* alpha-GeTe, [0001]–[1-100] shear strain: +1.5%: PBEsol (remark: without LO-TO splitting) highest zone-center phonon 121 cm⁻¹; vs observed: unstrained GeTe (rhombohedral, R3m): highest zone-centre phonon 123 cm⁻¹ (A1 mode, Raman)
* Cs3PS3 [R3m], +0.75% axial strain in the [1-100] direction: r2SCAN lattice constant a 10.95 Å, lattice constant c 7.009 Å, density 3.615 g/cm³, mean distance to the nearest neighbour 2.699 Å, shortest distance from Cs to its first shell of neighbours 3.464 Å, longest distance from Cs to its first shell of neighbours 4.414 Å